DFT (PBEsol) predicts that the neutral oxygen vacancy (V_{O}) (next to 1 Cd, 2 In and 1 Mg) in MgCdIn4O8 in C2/m, no. 12 (supercell size: 28 atoms, reference: pure elements) has a formation energy of 3.3 eV.